First-principles data

We ran r2SCAN+rVV10 on Cu5InTe4 in Pm and found that its density is 6.76 g/cc, its E_compound − E_competing phases is 104 meV per atom, its cohesion energy is 3.40 eV per atom and its density of states at the Fermi level is 0.14 per eV per atom.
When RbK5Si6B18 in #164 is calculated with r²SCAN, the density is 2.73 g/cc, the E_compound − E_competing phases is 30 meV per atom and the cohesion energy is 4.90 eV per atom.